Simulation summary

Crystal	System	Functional	Remark	Result
amorphous In-Ga-Zn oxide (In:Ga:Zn = 1:3:2)	O atom (bonded to 1 In, 1 Ga and 2 Zn; 3.66 Å from the defect) at an O vacancy holding one H (charge +1; as H on metal; the missing O was bonded to 1 Ga and 3 Zn; nearest metals Zn at 1.9 Å, Zn at 1.9 Å, Ga at 2.4 Å, Zn at 3.0 Å and Ga at 3.4 Å)	DFT (r2SCAN)	such values missed their lab check; a learned potential made the glass	¹⁷O quadrupolar coupling constant C_Q 1.45 MHz; EFG tensor asymmetry 0.46
aqueous reaction of H2O2 with Ge(OH)2F-GeH3 (a model cluster for germanium) that oxidizes the Ge–Ge bond	reactants plus 3 explicit H2O, etchant conc. 1 M, multistep oxidative route	r2SCAN-D4/SMD//B3LYP-D4	this method missed its lab check; ωB97M-V's barriers for Ge and SiGe are far above those from measured etch rates	Gibbs free energy barrier at 25 °C (largest rise from the reactants or any preceding minimum) 59.7 kJ/mol; base-10 logarithm of the per-bond Eyring rate in s⁻¹ at 25 °C and an etchant concentration of 1 mol L⁻¹ 2.3